Computed values

Calculations on TaNb4Si3 (I4/mcm, #140) with r²SCAN yield a ⟨V_Bader⟩(Ta) of 15.2 Å³, a ⟨V_Bader⟩(Nb) of 15.0 Å³ and a ⟨V_Bader⟩(Si) of 17.6 Å³.
With r²SCAN, we obtain for BaMg4Ag (Pmma, #51) a ⟨V_Bader⟩(Ba) of 33.3 Å³, a ⟨V_Bader⟩(Mg) of 19.5 Å³ and a ⟨V_Bader⟩(Ag) of 55.5 Å³.
Calculations on PbGa2NpCl8 (P2/m, #10) with r2SCAN+rVV10 yield a ⟨V_Bader⟩(Pb) of 24.9 Å³, a ⟨V_Bader⟩(Ga) of 24.1 Å³, a ⟨V_Bader⟩(Np) of 18.5 Å³ and a ⟨V_Bader⟩(Cl) of 33.1 Å³.
With r²SCAN, we obtain for Rb2K4AuO (P1) a ⟨V_Bader⟩(Rb) of 46.0 Å³, a ⟨V_Bader⟩(K) of 49.1 Å³, a ⟨V_Bader⟩(Au) of 69.9 Å³ and a ⟨V_Bader⟩(O) of 22.9 Å³.